According to DFT (PBE), monoclinic Ru7Fe5B3 (ruthenium iron boride) (No. 10) has a unit cell dimension a of 10.89 angstrom, a cell length b of 2.838 angstrom, a unit cell dimension c of 11.45 angstrom and an angle between the a and c axes of the conventional cell of 90.10 deg.

According to PBE+U, orthorhombic CsSc2CrF10 (cesium scandium chromium fluoride) (No. 51) has a unit cell dimension a of 8.095 angstrom, a cell length b of 7.570 angstrom and a unit cell dimension c of 6.845 angstrom.

According to DFT (PBE), orthorhombic intermetallic RuCo11 (No. 25) (ε_biax = -2% in the (001) plane) has a unit cell dimension a of 2.470 angstrom, a cell length b of 11.92 angstrom, a unit cell dimension c of 4.437 angstrom, a theoretical density of 9.525 g/cm^3, a mean NN distance of 2.438 angstrom and a shortest center-to-vertex distance in the Co coordination polyhedron of 2.418 angstrom.

According to DFT (PBE), triclinic CsSrBr3 (cesium strontium bromide) (No. 1) (at 2 GPa) has a unit cell dimension a of 5.838 angstrom, a cell length b of 5.838 angstrom, a unit cell dimension c of 5.838 angstrom, a theoretical density of 3.841 g/cm^3, a mean NN distance of 3.156 angstrom and a shortest center-to-vertex distance in the Sr coordination polyhedron of 2.918 angstrom.